Calculated properties

BiCu₂SbS₄ in Pmn2₁
functional: r2SCAN+D4, for one domain at 0 K
size of the longitudinal piezoelectric coefficient d along c: 1.6 pC/N